HSE06 run on YSeF in P6₃/mmc, point defect As_Se, 1 in 8 (remark: doubtful: the cells may be in different spin or electronic states, so their differences needn't come from the stated change) finished: theoretical largest E_g near the Fermi energy = 1.432 eV
optB88-vdW run on θ-TaN in P-6m2, Ba substituting for Ta, 1 in 18 finished: DOS within ~0.4 eV of E_F = 0.200 states/eV per atom